DFT results

Calculations on hexagonal tungsten mononitride [P-6m2, No. 187] (under +1.8% shear between [1-100] and [11-20]) with HSE06 yield a D(E) averaged from about 0.2 eV below to about 0.2 eV above EF of 0.426 states/eV per atom, an average vF of 8.464 10⁵ m/s, a strain energy of 2.669 meV per atom and a shear stress τ of 4.834 GPa.
Calculations on Co2GaBiO6 (cobalt gallium bismuth oxide) [R3, No. 146] with rSCAN (remark: not the ground state) yield a D(E) averaged from about 0.2 eV below to about 0.2 eV above EF of 0.360 states/eV per atom, a spin polarization near EF of 9.70 % and a maximum spin magnetic moment on a single atom of 2.694 μ_B.
With rVV10, we obtain for TiZrPbSe6 (titanium zirconium lead selenide) [R3, No. 146] a D(E) averaged from about 0.2 eV below to about 0.2 eV above EF of 0.825 states/eV per atom.
Calculations on W2NbIr intermetallic [P42/mmc, No. 131] with r2SCAN+SOC yield a D(E) averaged from about 0.2 eV below to about 0.2 eV above EF of 1.040 states/eV per atom.
With TM, we obtain for La2Pt4ZnAg3 intermetallic [C222, No. 21] a D(E) averaged from about 0.2 eV below to about 0.2 eV above EF of 0.386 states/eV per atom.
With HSE06, we obtain for IrAg2In3 intermetallic [P2/m, No. 10] a D(E) averaged from about 0.2 eV below to about 0.2 eV above EF of 0.306 states/eV per atom.
With MS-B86bl, we obtain for TiCu7 [Fm-3m] (on the lattice of TiIr7) a D(E) averaged from about 0.2 eV below to about 0.2 eV above EF of 0.779 states/eV per atom and a spin polarization near EF of 47.95 %.
Calculations on NbWS3Se [P3m1] with PBEsol yield a D(E) averaged from about 0.2 eV below to about 0.2 eV above EF of 0.502 states/eV per atom.
Calculations on ScZr2MgN (scandium zirconium magnesium nitride) [P4/mmm, No. 123] with LDA yield a D(E) averaged from about 0.2 eV below to about 0.2 eV above EF of 0.482 states/eV per atom.
Calculations on Ir2RhPt intermetallic [Pmm2, No. 25] with PBEsol yield a D(E) averaged from about 0.2 eV below to about 0.2 eV above EF of 1.049 states/eV per atom, an average vF of 4.522 10⁵ m/s, a Hill-averaged shear modulus GH of 186.9 GPa, a VRH Young's modulus of 473.6 GPa, a Drude ħω_p (rms average over x, y and z) of 7.818 eV and a direction-averaged ρλ of 4.990 10⁻¹⁶ Ω m².
Calculations on MoPt2Au2 [P-3m1] (+2% uniaxial strain along [1-100]) with HSE06 yield a D(E) averaged from about 0.2 eV below to about 0.2 eV above EF of 0.571 states/eV per atom, a strain energy of 3.621 meV per atom and a uniaxial stress (tension positive) of 1.860 GPa.
Calculations on AlB2-type ScZn2 with PBEsol yield a D(E) averaged from about 0.2 eV below to about 0.2 eV above EF of 0.711 states/eV per atom, an average vF of 4.669 10⁵ m/s, a Hill-averaged shear modulus GH of 57.12 GPa, a VRH Young's modulus of 140.6 GPa, a C11 of 194.0 GPa and a C12 of 49.18 GPa.
Calculations on vanadium aluminum carbide MAX phase [P63/mmc, No. 194] ((11-20) in-plane biaxial strain of -0.5%) with TM yield a D(E) averaged from about 0.2 eV below to about 0.2 eV above EF of 0.547 states/eV per atom, a strain energy of 0.759 meV per atom and a direction-averaged in-plane stress σip (positive for tension) of -1.694 GPa.
Calculations on ZnAl3 intermetallic [C2/m, No. 12] with vdW-DF yield a D(E) averaged from about 0.2 eV below to about 0.2 eV above EF of 0.377 states/eV per atom, an average vF of 12.43 10⁵ m/s, a Drude ħω_p (rms average over x, y and z) of 11.03 eV and a direction-averaged ρλ of 6.015 10⁻¹⁶ Ω m².
With HSE06+D3(BJ), we obtain for CdI2-type zirconium ditelluride (ε = +4.5% along [1-100], all other strain components zero) a D(E) averaged from about 0.2 eV below to about 0.2 eV above EF of 0.175 states/eV per atom, an average vF of 4.446 10⁵ m/s, a strain energy of 14.36 meV per atom and a uniaxial stress (tension positive) of 3.538 GPa.
Calculations on Cd3Ag [Cmmm] with LDA yield a D(E) averaged from about 0.2 eV below to about 0.2 eV above EF of 0.276 states/eV per atom and an average vF of 11.19 10⁵ m/s.
With HSE06, we obtain for orthorhombic OsB2 [Pmmn] a D(E) averaged from about 0.2 eV below to about 0.2 eV above EF of 0.132 states/eV per atom.
Calculations on Nb3Ru intermetallic [Immm, No. 71] with optB88-vdW yield a D(E) averaged from about 0.2 eV below to about 0.2 eV above EF of 0.650 states/eV per atom and an average vF of 5.330 10⁵ m/s.
With r2SCAN, we obtain for epsilon-Cu3Sn [Pmmn] (+4.5% shear strain between [010] and [100]) a D(E) averaged from about 0.2 eV below to about 0.2 eV above EF of 0.257 states/eV per atom, a strain energy of 5.635 meV per atom and a shear stress τ of 2.740 GPa.
With SCAN+rVV10, we obtain for AgInSn2 intermetallic [P4/mmm, No. 123] (remark: doubtful: it relaxed to a cell whose proportions differ from the given one's by over 8%) a D(E) averaged from about 0.2 eV below to about 0.2 eV above EF of 0.358 states/eV per atom and an average vF of 10.62 10⁵ m/s.
With PBEsol, we obtain for BaRh3B2 (barium rhodium boride) [P6/mmm, No. 191] ((0001) in-plane biaxial strain of -2%) a D(E) averaged from about 0.2 eV below to about 0.2 eV above EF of 0.409 states/eV per atom, a strain energy of 14.09 meV per atom and a direction-averaged in-plane stress σip (positive for tension) of -8.020 GPa.
With LDA, we obtain for zirconium diphosphide (ZrP2) [P6/mmm, No. 191] a D(E) averaged from about 0.2 eV below to about 0.2 eV above EF of 0.591 states/eV per atom and an average vF of 6.986 10⁵ m/s.
With PBEsol, we obtain for CaCu2Zn2 intermetallic [I4/mmm, No. 139] a D(E) averaged from about 0.2 eV below to about 0.2 eV above EF of 0.441 states/eV per atom.
With HSE06, we obtain for TiRh4Zn2Mg intermetallic [P4/mmm, No. 123] a D(E) averaged from about 0.2 eV below to about 0.2 eV above EF of 0.285 states/eV per atom.
With WC, we obtain for Y2CuPd intermetallic [Fm-3m, No. 225] a D(E) averaged from about 0.2 eV below to about 0.2 eV above EF of 0.701 states/eV per atom and an average vF of 5.185 10⁵ m/s.
With r2SCAN, we obtain for Ti6Ga2C (titanium gallium carbide) [P4/mmm, No. 123] (ε = +2% along [001], all other strain components zero) a D(E) averaged from about 0.2 eV below to about 0.2 eV above EF of 0.969 states/eV per atom, a strain energy of 3.767 meV per atom and a uniaxial stress (tension positive) of 3.838 GPa.
Calculations on hexagonal FeTe [P63/mmc] with PBEsol yield a D(E) averaged from about 0.2 eV below to about 0.2 eV above EF of 0.850 states/eV per atom, an average vF of 3.358 10⁵ m/s, a spin polarization near EF of -6.87 % and a maximum spin magnetic moment on a single atom of 1.513 μ_B. When FeTe (P4/nmm) is measured, the ordered moment is 2 μB (for Fe).
With HSE06, we obtain for Ti2NiAu [P4mm] a D(E) averaged from about 0.2 eV below to about 0.2 eV above EF of 0.480 states/eV per atom, an average vF of 4.251 10⁵ m/s, a Hill-averaged shear modulus GH of 66.62 GPa, a VRH Young's modulus of 175.5 GPa, a C11 of 221.5 GPa and a C12 of 122.1 GPa.
With PBEsol, we obtain for LaTaSbO [P4/nmm] a D(E) averaged from about 0.2 eV below to about 0.2 eV above EF of 0.586 states/eV per atom.
Calculations on MnFe2Si (manganese iron silicide) [Fm-3m, No. 225] ((110) in-plane biaxial strain of +1.6%) with MVS yield a D(E) averaged from about 0.2 eV below to about 0.2 eV above EF of 0.938 states/eV per atom, an average vF of 3.186 10⁵ m/s, a spin polarization near EF of -46.65 % and a maximum spin magnetic moment on a single atom of 2.768 μ_B.
With PBEsol, we obtain for WNi3 [Pm-3n] a D(E) averaged from about 0.2 eV below to about 0.2 eV above EF of 0.239 states/eV per atom, a Hill-averaged shear modulus GH of 55.75 GPa, a VRH Young's modulus of 156.5 GPa, an energy per atom referenced to the I4/mmm structure of 29.31 meV per atom and a Poisson's ratio (Voigt–Reuss–Hill average) of 0.404.
Calculations on Si5C2Ge3 [R3m] (at 8 GPa) with PBEsol yield a D(E) averaged from about 0.2 eV below to about 0.2 eV above EF of 0.206 states/eV per atom.